Computed values

compound & space group & system & method & ionization potential [eV] \\
\hline
Mg3SSe2 & Immm & (100) surface, 9.5 Å film & BEEF-vdW & 5.13 \\
Zn2SeTe & I-42d & (110) surface, 6.2 Å film & HSE06 & 5.98 \\
monoclinic ordered Cd$_{0.6}$Hg$_{0.4}$S$_{0.6}$Se$_{0.4}$ & C2 & (100) surface plane, 18.8 Å slab & r2SCAN & 6.07 \\
Ga2SSe2 & Cm & (010) surface, 11.3 Å film & HSE12s & 6.69 \\